Calculated properties

amorphous Ga-Zn mixed oxide with a molar Ga-to-Zn ratio of 1:5, Zn atom (bonded to 4 O at 1.95 to 2.05 Å), no defects, quench #4 by r2SCAN meta-GGA (remark: such values missed their lab check; a learned potential made the glass) => C_Q (e²qQ/h) of ⁶⁷Zn -15.4 MHz, electric-field-gradient (EFG) asymmetry η 0.74
amorphous Ga-Zn oxide (Ga:Zn = 1:2), Zn atom (bonded to 5 O at 1.94 to 2.31 Å), defect-free, quenched sample 3 by r2SCAN meta-GGA (remark: such values missed their lab check; a learned potential made the glass; the sign means little, as η is near 1) => C_Q (e²qQ/h) of ⁶⁷Zn -20.8 MHz, electric-field-gradient (EFG) asymmetry η 0.94
amorphous Ga-Zn oxide (Ga:Zn = 1:1), Zn atom (bonded to 5 O; 3.67 Å from the defect) at an O vacancy with one H 2.8 Å away (charge -1; as H on metal; the missing O was bonded to 2 Ga and 1 Zn; the metals nearest to the vacant site are Ga at 1.5 Å, Zn at 1.9 Å, Ga at 2.1 Å, Zn at 3.3 Å and Ga at 3.4 Å) by r2SCAN meta-GGA (remark: such values missed their lab check; a learned potential made the glass; metals trap two of the electrons) => C_Q (e²qQ/h) of ⁶⁷Zn 34.9 MHz, electric-field-gradient (EFG) asymmetry η 0.29
amorphous indium gallium zinc oxide with an atomic ratio of In:Ga:Zn = 1:1:2, Zn atom (bonded to 4 O at 1.90 to 2.05 Å), no defects, quench #8 by r2SCAN meta-GGA (remark: such values missed their lab check; a learned potential made the glass) => C_Q (e²qQ/h) of ⁶⁷Zn 22.1 MHz, electric-field-gradient (EFG) asymmetry η 0.76
amorphous Ga-Zn oxide (Ga:Zn = 2:1), Zn atom (bonded to 4 O; 3.78 Å from the defect) at an O vacancy (charge 0; the missing O was bonded to 3 Ga; nearest metals Ga at 1.5 Å, Ga at 1.9 Å, Ga at 2.2 Å, Ga at 3.1 Å and Zn at 3.4 Å) by LAK on r2SCAN geometries (remark: such values missed their lab check; a learned potential made the glass; includes a lasting rearrangement of the glass) => C_Q (e²qQ/h) of ⁶⁷Zn 29.1 MHz
amorphous indium gallium zinc oxide with an atomic ratio of In:Ga:Zn = 1:1:4, Zn atom (bonded to 4 O at 1.91 to 2.09 Å), no defects, quench #5 by HSE06 on r2SCAN geometries (remark: such values missed their lab check; a learned potential made the glass) => C_Q (e²qQ/h) of ⁶⁷Zn 46.8 MHz
amorphous In-Zn mixed oxide with a molar In-to-Zn ratio of 2:1, Zn atom (bonded to 4 O; 3.77 Å from the defect) at interstitial H (charge +1; as a hydroxyl; nearest metals In at 2.6 Å, In at 2.7 Å, In at 2.7 Å, Zn at 2.8 Å and In at 2.9 Å) by r2SCAN meta-GGA (remark: such values missed their lab check; a learned potential made the glass; includes a lasting rearrangement of the glass) => C_Q (e²qQ/h) of ⁶⁷Zn 35.4 MHz, electric-field-gradient (EFG) asymmetry η 0.48
amorphous Ga-Zn mixed oxide with a molar Ga-to-Zn ratio of 5:1, Zn atom (bonded to 4 O; 3.41 Å from the defect) at an O vacancy (charge 0; the missing O was bonded to 2 Ga and 1 Zn; nearest metals Ga at 1.4 Å, Ga at 1.6 Å, Zn at 2.3 Å, Ga at 2.8 Å and Ga at 3.2 Å) by HSE06 on r2SCAN geometries (remark: such values missed their lab check; a learned potential made the glass) => C_Q (e²qQ/h) of ⁶⁷Zn 45.8 MHz
amorphous indium gallium zinc oxide with an atomic ratio of In:Ga:Zn = 1:3:6, Zn atom (bonded to 4 O; to 5 O without the defect; 3.68 Å from the defect) at an O vacancy with one H 3.7 Å away (charge -1; as H on metal; the missing O was bonded to 1 Ga and 3 Zn; the metals nearest to the vacant site are Ga at 1.3 Å, Ga at 1.7 Å, Zn at 2.3 Å, Zn at 3.3 Å and Zn at 3.4 Å) by HSE06 on r2SCAN geometries (remark: such values missed their lab check; a learned potential made the glass; metals trap two of the electrons, and in HSE06 such forms are almost never as stable as charge +1) => C_Q (e²qQ/h) of ⁶⁷Zn 43.6 MHz
amorphous indium gallium zinc oxide with an atomic ratio of In:Ga:Zn = 1:4:1, Zn atom (bonded to 4 O at 1.97 to 2.11 Å), no defects, quench #8 by r2SCAN meta-GGA (remark: such values missed their lab check; a learned potential made the glass) => C_Q (e²qQ/h) of ⁶⁷Zn -21.4 MHz, electric-field-gradient (EFG) asymmetry η 0.57
amorphous indium gallium zinc oxide with an atomic ratio of In:Ga:Zn = 2:1:2, Zn atom (bonded to 4 O at 1.95 to 2.12 Å), no defects, quench #5 by HSE06 on r2SCAN geometries (remark: such values missed their lab check; a learned potential made the glass) => C_Q (e²qQ/h) of ⁶⁷Zn 19.9 MHz
amorphous In-Zn oxide (In:Zn = 1:2), Zn atom (neighbours O at 1.86, 1.88 and 1.93 Å; nearest metal Zn at 2.86 Å; 2.34 Å from the defect) at an O vacancy (charge +2; the missing O was bonded to 2 In and 2 Zn; nearest metals Zn at 2.1 Å, Zn at 2.3 Å, In at 2.4 Å, In at 2.4 Å and Zn at 2.8 Å) by r2SCAN meta-GGA (remark: such values missed their lab check; a learned potential made the glass; includes a lasting rearrangement of the glass) => C_Q (e²qQ/h) of ⁶⁷Zn 51.7 MHz, electric-field-gradient (EFG) asymmetry η 0.41